First-principles data

- MoSTe on PtSe2: r²SCAN+rVV10 with HSE06 band edges conduction band lineup (MoSTe measured from PtSe2) 0.655 eV
- Mo0.25W0.75S2 on PtSSe: r²SCAN+rVV10 with HSE06 band edges conduction band lineup (Mo0.25W0.75S2 measured from PtSSe) 0.017 eV
- 2D heterostructure MoSSe/molybdenum diselenide: r²SCAN+rVV10 with HSE06 band edges conduction band lineup (MoSSe measured from MoSe2) 0.175 eV
- 2D heterostructure tungsten sulfoselenide/W0.5Mo0.5Se2: r²SCAN+rVV10 with HSE06 band edges conduction band lineup (WSeS measured from W0.5Mo0.5Se2) -0.307 eV